In experiments on undoped Y2O3 (Ia-3), the band gap is 5.6 eV (approximate value).
Task: estimate the HSE06 hybrid DFT result for the Pb_Y defect (site 2 of 3) in monoclinic Y2O3 (space group C2/m, #12) (1 in 12).
Answer: computed largest gap near EF 2.732 eV, computed energy separation between the highest filled and lowest empty states 0.787 eV, net magnetic moment of the simulation cell (spin only) 1 μ_B and maximum local spin moment 0.197 μ_B

Task: estimate the PBEsol+DMFT result for the (11-20) surface of BaLaNi2As2 (space group P-3m1) (4.1 Å film).
Answer: largest long-lived d-shell local moment in the paramagnetic state 0.246 μ_B, highest instantaneous on-site magnetic moment of the d electrons 0.978 μ_B and m*/m_band 1.520

Task: estimate the PET-OMAD-S (machine-learned potential) result for Sn2Si7C (space group R3m, #160).
Answer: lowest optical phonon frequency at Γ (imaginary shown as negative) 40.58 cm^-1

Task: estimate the DFT (PBEsol) result for the (11-20) surface of RuNi2Cu (space group R3m) (5.1 Å film).
Answer: work function 4.6 eV

Task: estimate the r2SCAN meta-GGA result for the Hg_Zn defect in In5ZnCa (space group P4/mmm, #123) (1 in 4).
Answer: a-axis length 4.862 Å, c-axis lattice parameter 7.497 Å, mean distance between the dopant and its 8 nearest neighbours 2.961 Å and ΔV_atom/V_atom 1.710 %

Q: What does DFT (PBEsol) give for the Ni_Cd defect in chalcopyrite CdGeAs2 (1 in 8) (remark: doubtful: the moment doesn't fit the electron count, so bands are partly filled on this k-mesh)?
A: The net magnetic moment of the simulation cell (spin only) is 1.111 μ_B and the maximum local spin moment is 0.441 μ_B.

Task: estimate the HSE12s result for the V_Sb^× defect in PdRh2Sb (space group I4/mmm, #139) (32-atom cell).
Answer: DOS near EF (about ±0.4 eV) 0.758 states/eV per atom

Q: What does HSE06 hybrid DFT give for Zr3Sc5Pb8 (space group Cm)?
A: The computed band gap is 0.0 eV.